Computed values

compound, system, method, remark, result
"hydroxylated monoclinic ZrO2(-111), with 4.5 bridging OH per nm²", "O atom (bonded to P, and to Zr of the surface) of intact adsorbed BuPO3H2, coverage 0.75 per nm²", r2SCAN ΔSCF on r2SCAN+rVV10 geometries, "its lab check passed, but had no case like this; at best metastable, as a reacted form is lower", binding energy Eb of the oxygen 1s level with respect to the vacuum level of the surface without adsorbates (calibrated to one measured line) 535.98 eV; ΔBE(O 1s) vs. the substrate peak 1.32 eV; ΔBE_initial(O 1s) vs. substrate peak 0.15 eV; final-state relaxation term in BE(O 1s) − BE(substrate O 1s) 1.17 eV
hydroxylated wurtzite ZnO(0001) (5.6 bridging OH/nm²), "surface O atom (bonded to H and Zn, and to Ga of the adsorbate; donating an H bond to O; 0.6 Å above the adsorbate-free surface's top heavy atom; one of 2 alike) beside reacted GaEt3 (split into C4H10Ga (on O) and C2H5 (on Zn)), coverage 0.92 per nm²", r2SCAN ΔSCF on r2SCAN+rVV10 geometries, "its lab check passed, but had no case like this; the slab has an unscreened polarization field; the slab's own field lowers the top's lines by roughly 0.2 eV against the substrate's; other products may be lower", binding energy Eb of the oxygen 1s level with respect to the vacuum level of the surface without adsorbates (calibrated to one measured line) 534.52 eV; ΔBE(O 1s) vs. the substrate peak 1.25 eV; ΔBE_initial(O 1s) vs. substrate peak 0.10 eV
"hydroxylated monoclinic (1̄11) HfO₂ with surface densities of 2.3 × 10¹⁴ cm⁻² terminal OH, 2.3 × 10¹⁴ cm⁻² bridging OH and 2.3 × 10¹⁴ cm⁻² H₂O", "surface O atom (bonded to 3 Hf, and to Zn of the adsorbate; 1.9 Å below the adsorbate-free surface's top heavy atom) beside the adsorbed product of the step O-H* + ZnEt2 → O-ZnEt* + C2H6, coverage 0.76 per nm²", HSE06 ΔSCF on r2SCAN+rVV10 geometries, "its lab check passed, but had no case like this; the product may have lower forms", binding energy Eb of the oxygen 1s level with respect to the vacuum level of the surface without adsorbates (calibrated to one measured line) 534.52 eV; ΔBE(O 1s) vs. the substrate peak -0.21 eV
α-cristobalite SiO₂ (101) with silanol number αOH = 4.9 nm⁻² (single silanols), "surface O atom (bonded to Si, and to Mn of the adsorbate; accepting an H bond from O; 0.4 Å below the adsorbate-free surface's top heavy atom) beside the adsorbed product of the step O-H* + MnCp2 → O-Mn(C5H5)* + CpH, coverage 0.61 per nm²", r2SCAN ΔSCF on r2SCAN+rVV10 geometries, "its lab check passed, but had no case like this; the product may have lower forms", binding energy Eb of the oxygen 1s level with respect to the vacuum level of the surface without adsorbates (calibrated to one measured line) 536.21 eV; ΔBE(O 1s) vs. the substrate peak -1.77 eV; ΔBE_initial(O 1s) vs. substrate peak -1.14 eV; final-state relaxation term in BE(O 1s) − BE(substrate O 1s) -0.63 eV
"OH-terminated α-Al₂O₃(0001) with terminal and bridging OH densities of 5.1 and 5.1 nm⁻², respectively", "surface O atom (bonded to 3 Al; 2.4 Å below the adsorbate-free surface's top heavy atom) beside reacted aniline (turned into C6H8N (with H from the slab, with no bond to the surface)), coverage 0.73 per nm²", PBEsol ΔSCF on r2SCAN+rVV10 geometries, other products may be lower, binding energy Eb of the oxygen 1s level with respect to the vacuum level of the surface without adsorbates (calibrated to one measured line) 535.95 eV; ΔBE(O 1s) vs. the substrate peak -0.56 eV
bare anatase TiO2(101), "surface O atom (bonded to 2 Ti, and to Hf of the adsorbate; 0.1 Å above the adsorbate-free surface's top heavy atom; one of 2 alike) beside intact adsorbed HfI4, coverage 0.86 per nm²", HSE06 ΔSCF on r2SCAN+rVV10 geometries, "its lab check passed, but had no case like this", binding energy Eb of the oxygen 1s level with respect to the vacuum level of the surface without adsorbates (calibrated to one measured line) 535.76 eV; ΔBE(O 1s) vs. the substrate peak 0.11 eV